DFT results

According to hybrid DFT (HSE06), LiAc2PdO6 (P21/c) has a largest magnitude of the magnetisation integrated over one Pd-centred atomic sphere of 0.34 μB and a largest magnitude of the magnetisation integrated over one O-centred atomic sphere of 0.13 μB.
According to hybrid DFT (HSE06), Ba2Cl6Mn (#14) has a largest magnitude of the magnetisation integrated over one Mn-centred atomic sphere of 4.46 μB.
At the hybrid DFT (HSE06) level, CaO6W2 (#1) shows a largest magnitude of the magnetisation integrated over one W-centred atomic sphere of 0.28 μB.
At the hybrid DFT (HSE06) level, Cl6CsKNb (#163) shows a largest magnitude of the magnetisation integrated over one Nb-centred atomic sphere of 0.64 μB.
According to hybrid DFT (HSE06), KCoIrCl6 (C2) has a largest magnitude of the magnetisation integrated over one Co-centred atomic sphere of 2.69 μB.
At the hybrid DFT (HSE06) level, Ni2O6SnZr (#146) shows a largest magnitude of the magnetisation integrated over one Ni-centred atomic sphere of 1.70 μB.
At the hybrid DFT (HSE06) level, Zn2MnBr6 (Ibam) shows a largest magnitude of the magnetisation integrated over one Mn-centred atomic sphere of 4.45 μB.
At the hybrid DFT (HSE06) level, La2N3V (#71) shows a largest magnitude of the magnetisation integrated over one V-centred atomic sphere of 0.86 μB and a largest magnitude of the magnetisation integrated over one N-centred atomic sphere of 0.14 μB.
According to hybrid DFT (HSE06), Br6KTlU (#163) has a largest magnitude of the magnetisation integrated over one U-centred atomic sphere of 1.94 μB.
According to hybrid DFT (HSE06), CuF16Sb2Xe2 (#14) has a largest magnitude of the magnetisation integrated over one Cu-centred atomic sphere of 0.83 μB.
At the hybrid DFT (HSE06) level, LiAgCuCl4 (Imma) shows a largest magnitude of the magnetisation integrated over one Cu-centred atomic sphere of 0.69 μB.
At the hybrid DFT (HSE06) level, Br6LiRbW (#15) shows a largest magnitude of the magnetisation integrated over one W-centred atomic sphere of 1.35 μB.